formula	symmetry	system	theory	result
GdPdPt2	P4/mmm	-	r2SCAN meta-GGA	E$_{f}$ -0.97 eV/atom
MnFe$_{2}$SiN$_{4}$	P222$_{1}$	element: Fe	r2SCAN, calibrated	δ$_{IS}$(⁵⁷Fe) 0.30 mm/s